compound; space group; functional; result
ZnBaLiKF6; F-43m; r2SCAN + spin-orbit coupling; "spin splitting of the valence band 0.00 meV; conduction band spin-splitting energy 0.00 meV"
CrHgPb2O6; P-1; r2SCAN + spin-orbit coupling; "spin splitting of the valence band 0.00 meV; valence-band spin-splitting coefficient α 0.00 eV Å; conduction band spin-splitting energy 0.00 meV; SOC-induced spin-splitting parameter α (conduction band) 0.00 eV Å"